InGaS3 (R3c) by PBE+D3(BJ) -> CBM effective mass 0.07 m_e